First-principles data

Compound & Symmetry & Method & Result \\
\hline
MnGa2Br2Cl6 & C2/m & r²SCAN+U+rVV10 & electron effective mass at 11° from the normal to the bc plane 0.42 m_e; electron effective mass m$_{e}$* at 11° from c 0.75 m_e; electron effective mass along the b axis 0.77 m_e \\
FrBr$_{2}$ & I4/mmm & r²SCAN+rVV10 & in-plane (ab) electron effective mass 6.8 m_e; electron effective mass m$_{e}$* along the c direction 0.59 m_e \\